DFT results

BEEF-vdW on rescaled rev-vdW-DF2 geometries gives N in place of one Si atom in the top plane of the Ni/Si-terminated NiSi(010) surface (axes b < a < c, N relaxes off the site) (remark: the same calculation in rev-vdW-DF2 missed its lab check on pure metals; a host atom moved far off its site; metastable, as a structure with a displaced host atom lies lower) a ΔE for host + NH3(g) → host with N in place of one Si + 3/2 H2(g) + Si(s) of 1.92 eV and an E_seg (vs. equivalent site 5.0 Å deep, negative when this site is preferred) of -1.77 eV. r2SCAN+rVV10//rev-vdW-DF2 gives the IrCl3 + H → IrCl2 + HCl reaction with all species adsorbed on Ir(111) (remark: the same calculation in rev-vdW-DF2 missed its lab check; only an estimate, as no saddle converged) an Ea relative to separately adsorbed reactants of 1.14 eV. PBEsol predicts that Mn segregated to the coincidence interface between Cu(111) and N-terminated wurtzite AlN(000-1) (one impurity atom per 0.72 nm², near-coincidence match of 13:9 surface cells, in-plane rotation 13.9°, misfit accommodated by straining AlN -2.2% and -2.2%) (remark: the same calculation in r2SCAN missed its lab check; an idealized interface, with no sites tried inside the AlN; the fracture surfaces are metastable; the conductor would break within itself first) has a Rice-Wang change in cleavage work per impurity atom (negative when embrittling), impurity left on the Cu side of the cleaved interface of 0.64 eV. rev-vdW-DF2//r2SCAN+rVV10 predicts that the reaction [C6H8]H* + RuO4 → [C6H8]ORuO2(OH)* at a full inhibitor layer of 1-hexyne (bound by BuCCH → C6H9* + ½ H2; 6.1 per nm²) on clean copper (111) surface (surface cell area 1.48 nm²) (remark: not checked against measurements; an unconfirmed saddle) has an ETS relative to the separated reactants of 0.35 eV. r2SCAN predicts that the bcc Mo(110) / Os2Al3-type Os2Al3(110) junction (stacking from bottom to top, 13:3 coincidence cell, strain ≤ 1.9%, close-packed rows rotated by 2° from one crystal to the next) (remark: this method missed its lab check; an idealized interface) has a work of adhesion between lower molybdenum and upper Os2Al3 of 4.44 J m⁻². r2SCAN gives extra H atom at an interstitial site near the amorphous HfO2/amorphous SiO2 interface (on the a-SiO2 side, 2.5 Å from interface 2, bonds: 1 O at charge +1, 1 Si at charge -1) (remark: one site in one model; a metastable level in HSE06; includes a wider rearrangement of the stack; the H stays a proton, with its electrons on the stack's own atoms; the same calculation in HSE06 missed its lab check) a thermodynamic charge-state transition energy (+1/0) measured from the valence band top of amorphous HfO2 of 4.14 eV. harmonic transition-state theory on r2SCAN+rVV10//rev-vdW-DF2 predicts that the reaction Ni(iPr-amd)2* → Ni(iPr-amd)* + iPr-amd* on Al/Ni-terminated NiAl(110) (iPr-amd: N,N'-diisopropylacetamidinate) (remark: the same calculation in rev-vdW-DF2 missed its lab check on barriers; the barrier may be far too high, as the path may not begin at the reactant's lowest pose; only an estimate, as no saddle converged) has a base-10 logarithm of the forward reaction rate constant in s⁻¹ at 200 °C of 1.5, a base-10 logarithm of the forward reaction rate constant in s⁻¹ at 300 °C of 3.6, a base-10 logarithm of the forward reaction rate constant in s⁻¹ at 400 °C of 5.1, a log10 of the reverse reaction rate per site in s⁻¹ at unit coverages and 300 °C of -9.1 and a log10 of the reactive sticking coefficient at 300 °C of 0.0. rev-vdW-DF2 gives the dissociation of adsorbed PO into adsorbed O and P on Rh(211) (remark: not checked against measurements) a ΔE of reaction with adsorbates at infinite separation of -0.12 eV. r2SCAN on r2SCAN+rVV10 geometries gives intact adsorbed iPrOH on clean a-InGaZnO4 slab (0.86 nm⁻² coverage) (remark: one small patch, and a learned potential made the glass) an adsorption-induced vacuum level shift ΔE_vac (relative to the surface without adsorbate) of -0.84 eV. LAK on r2SCAN geometries predicts that an In atom (neighbours O at 2.11, 2.18, 2.21, 2.21, 2.22 and 2.53 Å; nearest metal Zn at 2.91 Å; 3.64 Å from the defect) at an O vacancy holding one H (charge 0; as H on metal; the missing O was bonded to 2 In and 2 Zn; nearest metals In at 1.9 Å, In at 2.2 Å, Zn at 2.3 Å, Zn at 2.5 Å and In at 3.5 Å) in amorphous InGaZnO_x (In/Ga/Zn molar ratio 1/1/4) (remark: not checked against measurements; a learned potential made the glass; it may ionize in a larger cell; the isotropic part lacks core polarization; this form is never the stable one in HSE06) has a Fermi contact term for ¹¹⁵In of 33.3 MHz, a smallest-magnitude principal value of the ¹¹⁵In hyperfine tensor of 31.9 MHz, a principal value of A(¹¹⁵In) with the second-largest magnitude of 32.3 MHz and a ¹¹⁵In A-tensor principal value (largest by absolute value) of 35.7 MHz. HSE06-D3(BJ) on r2SCAN+rVV10 geometries gives one hydrogen atom on suspended defect-free graphene (remark: r2SCAN+rVV10 missed the one such barrier measured; partly strain, at r2SCAN+rVV10's lattice constant) an energy of the membrane-crossing transition state relative to the separated atom and sheet of 3.53 eV and an energy relative to ½ H2 (at the transition state for passing through) of 5.79 eV. rev-vdW-DF2 gives the band of the O-H stretch of OH bonded to Al (5 modes per cell) on hydroxylated α-Al2O3(1-102), with 4.1 terminal OH and 4.1 bridging OH per nm² (1.2 nm² cell) a mean internuclear distance r of the bonds taking part in the stretch of 0.969 Å. HSE06-D3(BJ)//r2SCAN+rVV10 with a CCSD(T) cluster correction gives the etch step (*Si)SiF3 + HCl(g) → *SiH + SiClF3(g) (HCl breaking the last Si-Si back bond; once the site has reacted with 2 F2) on Si(100)-(2×1):F with one F per dimer atom (cell area 1.18 nm²) (remark: r2SCAN+rVV10 missed its lab check on barriers; may include the relief of strain in an etched pit) an activation energy of the reverse reaction starting from the adsorbed products of 3.37 eV. rev-vdW-DF2 gives the AlI3 adsorbate on Mo(111) (remark: this method missed its lab check on binding energies) a ΔG_ads (harmonic approximation, 200 °C, 10 Pa) of -3.28 eV, a ΔG_ads (harmonic approximation, 300 °C, 10 Pa) of -3.01 eV and a ΔG_ads (harmonic approximation, 400 °C, 10 Pa) of -2.74 eV. DD-r2SCAN gives Re_Si in 4H-carborundum (space group P6_3mc) (hexagonal Si site, spin moment 1 μB in charge state 0 and 0 μB in charge state -1) a generalised configuration coordinate offset ΔQ between the 0 and -1 charge states of 0.83 amu^½ Å and a maximum atomic displacement between charge states 0 and -1 of 0.06 Å. transition-state theory on optB88-vdW//r2SCAN+rVV10 gives the reaction OH* + Hacac → acac* + H2O (Hacac = acetylacetone (enol)) on β-Si3N4(0001) surface terminated with 6.0 OH nm⁻² and 6.0 NH nm⁻² (lateral cell area 1.50 nm², under 10 Pa of gas) (remark: r2SCAN+rVV10 missed its lab check on sticking probabilities; the slab has a lower form) an Arrhenius parameter Ea for the rate constant from the adsorbed state at 250 °C of 2.06 eV, a base-10 logarithm of the unimolecular rate constant from the adsorbed state in s⁻¹ at 250 °C of -8.3, a log10(k_−1/s⁻¹) for the reverse step at 250 °C of -3.5 and a log10 of the reaction probability per surface collision at 250 °C of -18.0. RPBE//rev-vdW-DF2 predicts that the reaction O2* → 2 O* on Al/Co-terminated CoAl(110) (remark: it probably has a faster way to split) has an activation energy from the adsorbed reactant of 0.04 eV and a transition-state energy referenced to the vapour-phase reactant of -1.37 eV. r2SCAN+rVV10 with PBEsol's Born charges and ε∞ predicts that Zr-substituted Ruddlesden-Popper Sr3Ti2O7 (1 Zr on Ti sites per 2 f.u.) (stress-free, space group C2, the ideal Ruddlesden-Popper cell's axes a ≤ b, single domain at 0 K and fixed strain) (remark: this method missed its lab check; functionals disagree over twofold along one direction; the cell is polar, so this may be a frozen ferroelectric's response) has an average total (electronic + ionic) dielectric constant of 139, an εa(0) of 195, a static dielectric constant along b of 195 and a static k value in the c direction of 27.1. r2SCAN gives the (F_i + V_Si) complex in zinc-blende SiGe (ordered-alloy cell, N↑ − N↓ equivalent to 2 μB with defect charge -1 and 1 μB with defect charge -2) (remark: the same atoms are lower as another defect; the spin is unsure; one charge would lose its carrier to a band; such barriers missed their lab check, and real ones can be far lower) a ΔEb for electron capture, q = -1 (classical, from potential energy curves along the configuration coordinate) of 0.06 eV, a Marcus barrier for electron capture in charge state -1 of 0.06 eV and a Marcus barrier for hole capture in charge state -2 of 0.88 eV. ωB97M-V//ωB97X-D3(BJ) gives gaseous Ru(C6H6) (name: (benzene)ruthenium) a contribution of ruthenium 5s atomic orbitals to the molecular orbital holding the excess electron in the relaxed anion of 81 %, a portion of the geometry-optimised anion's extra-electron orbital falling outside the shells occupied in the free atoms of 15 % and an RMS radius of the excess-electron orbital in the relaxed anion of 2.9 Å. r2SCAN predicts that a Ga atom (neighbours O at 1.81, 1.83 and 1.90 Å; H at 1.59 Å; nearest metal Ga at 3.07 Å; 1.59 Å from the defect) at interstitial H (charge -1; as H on metal; nearest metals Ga at 1.6 Å, In at 2.2 Å, Ga at 3.0 Å, Zn at 3.0 Å and Ga at 3.3 Å) in amorphous InGaZnO_x (In/Ga/Zn molar ratio 2/3/1) (remark: such values missed their lab check; a learned potential made the glass; usually not the lowest form at this charge; includes a lasting rearrangement of the glass) has a NQCC C_Q for Ga-71 of 12.3 MHz and an EFG tensor asymmetry of 0.36. r2SCAN+rVV10 gives an antiparallel bilayer of ZrSe2 sliding from AbC AcB to AbC BaC stacking (under a vertical pressure of 1 GPa, sites lettered from the bottom, anions in capitals) (remark: not checked against measurements) an in-plane lattice constant held at the single-layer value of 3.791 Å, a change in the potential step ΔV = V(vacuum above) − V(vacuum below) of -147.2 mV, a switchable 2D polarization (half the absolute change in out-of-plane dipole moment per unit area) of 0.652 pC/m, an interlayer slip barrier of 19.34 meV per unit cell, a sliding energy barrier per unit area of 1.553 meV/Å² and an interlayer shear strength of 355 MPa. B3LYP-D4/C-PCM predicts that the sixth transition state in the aqueous cleavage of the Si-N bond of Si(NH2)2(OH)-NHSiH3 (a cluster model of silicon nitride) by H2F3⁻ (3 further explicit waters, etchant at 1 mol/L, associative path; at this point: Si-N breaks) has a Si–N(leaving group) distance of 2.657 Å and an imaginary frequency magnitude of 114 cm⁻¹. r2SCAN+rVV10 gives Ta(NtBu)(NEt2)3 adsorbed on TiN(111), with a full layer of NH in the places of the next N (adsorbed without dissociation, 0.68/nm²) (remark: an idealized termination) a net Bader charge of the adsorbate of -0.01 e and an adsorbate-induced work function change of -0.08 eV. PBEsol + Landauer transport predicts that the fcc Al(111)–fcc Al(111) contact with a bcc Ta(110) interlayer 4 monolayers thick (bottom-to-top order, 6:5:6 commensurate interface supercell (surface cells per layer), max. strain 3.1%, layer-to-layer twist of close-packed rows 19°, then 19°, top electrode twinned with respect to the bottom one) (remark: the same calculation in r2SCAN missed its lab check on sharp joins of pure metals; an idealized interface) has an AR of 1.60 fΩ m², an average probability of electron reflection of 70.6 % and an area-normalised Landauer conductance, G/A of 0.4418 ×10¹⁵ S/m². r2SCAN gives V_Au in gold (in the most stable geometry along its diffusion pathway) (remark: the same calculation in PBEsol missed its lab check) an isotropic elastic dipole (positive for lattice expansion) of -7.4 eV. rev-vdW-DF2 gives CH2CCCCH2(ads) → CH2CCCCH(ads) + H(ads) on CoSi2(110) with mixed Co/Si termination (remark: not checked against measurements) a ΔE of reaction with adsorbates at infinite separation of 0.18 eV. r2SCAN+rVV10 predicts that the etch step HF(g) → F (on 3 Co) + H (on 3 Co) (HF breaking its H-F bond) on clean (0001) surface of cobalt (0.84 nm² supercell) has a TS Bader partial charge on the reacting F atom of -0.66 e and a TS Bader partial charge on the reacting H atom of 0.08 e. B3LYP-D4/C-PCM predicts that the first transition state in the aqueous cleavage of the Ga-P bond of Ga(OH)2(H2O)-PH2 (a cluster model of GaP) by HF (no further explicit waters, etchant at 1 mol/L, a path on which the metal first binds the new group; at this point: Ga-F forms and H transfer) has a Ga–P(leaving group) distance of 2.320 Å, an imaginary frequency magnitude of 176 cm⁻¹, a bond-forming Ga–F distance of 2.517 Å and an attack angle relative to the bond to the leaving group of 91 °. r2SCAN+rVV10 predicts that the reaction Al-O + NH3 → Al-NH2 + H-O of one molecule with one Al-O bond in Zr2Al2O7 with an amorphous structure (at one 1.85 Å bond picked as typical, with the attacked Al bonded to 6 O, and the leaving O to 2 Al and 1 Zr at angles of 111° and 114° to the bond, at the transition state) (remark: a learned potential made the glass; other bonds change too; the attacked bond doesn't fully break) has a QTAIM charge of the attacked Al center of 2.50 e, a partial charge (Bader) on the leaving O of -1.52 e, a partial charge (Bader) on the molecule's N of -1.66 e and a q_Bader(transferred H) of 0.55 e. r2SCAN predicts that an O atom (bonded to 3 In and 1 Zn; 3.46 Å from the defect) at interstitial H (charge +1; as a hydroxyl; nearest metals Zn at 2.3 Å, In at 2.6 Å, In at 2.6 Å, Zn at 2.6 Å and In at 2.9 Å) in amorphous In-Zn oxide (In:Zn = 2:1) (remark: such values missed their lab check; a learned potential made the glass) has an oxygen-17 quadrupolar coupling C_Q of 1.69 MHz and an EFG tensor asymmetry of 0.09. ωB97M-V/SMD//B3LYP-D4 with 12 explicit outer waters predicts that [Ba(C2H4O7P2)(H2O)4]²⁻(aq) (capped trigonal prismatic, singlet, ligand bound by 3 phosphoryl O, protonated at alcohol O; ligand, in any protonation state: 1-hydroxyethane-1,1-diphosphonate) has a Σq_IAO(outer H2O) of -0.64 e.